According to r2SCAN, monoclinic As2 Co2 Cs2 O7 in Cm, #8 has a highest spin magnetic moment among all atomic sites of 2.860 μ_B. According to PBE+U, orthorhombic Fe2 Mg4 O7 in Cmce, #64 has a highest spin magnetic moment among all atomic sites of 4.180 μ_B. According to PW91, rhombohedral Ga1 O6 V3 in R3, #146 has a highest spin magnetic moment among all atomic sites of 1.044 μ_B. At the RPBE level, monoclinic Mn1 S2 Zn1 in Cm, #8 ((001) plane strained biaxially by +1%) shows a highest spin magnetic moment among all atomic sites of 4.058 μ_B.